[r²SCAN+D3(BJ)] Ag4Cu [P4/nmm, No. 129], (001) facet, d_slab = 19.1 Å: average DOS within approximately ±0.2 eV of the Fermi level = 0.268 states/eV per atom
[HSE12] YAuSi [P-62m], (10-10) surface, 18.0 Å film: average DOS within approximately ±0.2 eV of the Fermi level = 0.136 states/eV per atom
[HSE06] Zr2Ag3 [P4/nmm, No. 129]: average DOS within approximately ±0.2 eV of the Fermi level = 0.499 states/eV per atom
[EV93] Zr8Au [I4/mmm, No. 139], (001) facet, d_slab = 8.4 Å: average DOS within approximately ±0.2 eV of the Fermi level = 1.028 states/eV per atom
[HSEsol] Ta2Pd3 [I4/mmm, No. 139]: average DOS within approximately ±0.2 eV of the Fermi level = 0.460 states/eV per atom
[PBEsol] MgYNiCu [F-43m]: average DOS within approximately ±0.2 eV of the Fermi level = 0.662 states/eV per atom, ⟨vF⟩ = 5.414 10⁵ m/s, G_Hill = 28.71 GPa, modulus of elasticity (Hill average) = 77.40 GPa, C11 = 122.5 GPa, C12 = 66.01 GPa
[HSE06] Pt7Cu4 [P-1], (010) surface, 4.6 Å film: average DOS within approximately ±0.2 eV of the Fermi level = 0.654 states/eV per atom
[LDA+U] Pu2O3 [P-3m1], (0001) surface, 11.7 Å film (remark: doubtful): average DOS within approximately ±0.2 eV of the Fermi level = 0.954 states/eV per atom, spin polarization P close to the Fermi level = 100 %
[OFR2] La3AuAg3 [Imm2, No. 44]: average DOS within approximately ±0.2 eV of the Fermi level = 0.918 states/eV per atom
[AM05] BaCa2Mg2In2 [R-3m, No. 166]: average DOS within approximately ±0.2 eV of the Fermi level = 0.492 states/eV per atom
[TM] RuPtO4 [P21/c], (010) surface, 6.7 Å film: average DOS within approximately ±0.2 eV of the Fermi level = 0.796 states/eV per atom
[r2SCAN] Rh2Pd7 [P-31m, No. 162], (10-10) facet, d_slab = 4.1 Å: average DOS within approximately ±0.2 eV of the Fermi level = 2.124 states/eV per atom
[HSE06] YbAuIn [P-62m, No. 189] (remark: doubtful): average DOS within approximately ±0.2 eV of the Fermi level = 0.508 states/eV per atom
[PBEsol] YPt4Ge [Pmma, No. 51], (001) facet, d_slab = 20.5 Å: average DOS within approximately ±0.2 eV of the Fermi level = 0.356 states/eV per atom
[LDA] Cu8Se [I4/mmm, No. 139], (100) facet, d_slab = 15.6 Å (remark: doubtful): average DOS within approximately ±0.2 eV of the Fermi level = 0.300 states/eV per atom
[MS-B86bl] NbV2Mo [P4/mmm, No. 123], (110) facet, d_slab = 8.7 Å: average DOS within approximately ±0.2 eV of the Fermi level = 1.169 states/eV per atom